[PBEsol+D3(BJ)] KGaGeSe2S2 in C2: m_e* = 0.68 m_e